LaAuGe [P-6m2], Zn substituting for Ge, 1 in 12 by DFT-r2SCAN → a 4.459 angstrom, c lattice constant 4.195 angstrom, mean distance between the dopant and its 3 nearest neighbours 2.560 angstrom, ΔV_atom/V_atom -0.295 %
HfGaAl [P4/nmm] by DFT-r2SCAN → atomic volume 17.3 Å³/atom
phi-AgIn2 (100) surface, 10.2 Å film by vdW-DF-cx → D(E) averaged from about 0.2 eV below to about 0.2 eV above E_F 0.451 states/eV per atom
GaAl4Se7 [Pmn2_1], Al_Se^× (site 1 of 4), 24-atom cell by DFT-r2SCAN → average outward movement of the atoms coordinating the defect site -0.426 angstrom, max. displacement of host atoms 0.945 angstrom
Al3Ga3N5P [P1] by DFT-HSE06 → absorption edge at α = 10 μm⁻¹ 4.760 eV, optical reflectivity at a wavelength of 589 nm 16.10 %, optical constant n at 589 nm 2.340, extinction coefficient k at 589 nm 0.000, optical constant n at 193 nm 2.978, extinction coefficient k at 193 nm 0.994
Mg2Cd2Hg4Te3Se5 [I4mm] by DFT-PBEsol → atomic volume 24.1 Å³/atom
Cs2PdTe2 [Pbam], Au_Pd, 1 in 8 by DFT-HSE06 → substitution energy E_sub 1.34 eV
Nb2Al3Pt3 [Pmmn] by r²SCAN+D3(BJ) → formation energy -0.62 eV/atom
Mo3VS4Te4 [Imm2], Va_Te^× (next to 1 Mo and 2 V), 24-atom cell, from the pure elements by DFT (LDA) (remark: doubtful: it includes the strain energy of another functional's geometry) → E_f 2.49 eV
Lu2BiO2 [I4/mmm] by MACE-MPA-0 (machine-learned potential) → frequency of the lowest Γ-point optical mode (negative values denote imaginary frequencies) 13.06 cm-1
clinopyroxene NaMnGe2O6, N_O (4-fold site), 8.33% N by DFT-PBEsol → calculated E_gap (HOMO-LUMO) 0.000 eV
Y2Pd5Cu5 [Pmmm], Zr_Y (18-fold site), 1 in 4 by r²SCAN+SOC → D(E) averaged from about 0.4 eV below to about 0.4 eV above E_F 0.373 states/eV per atom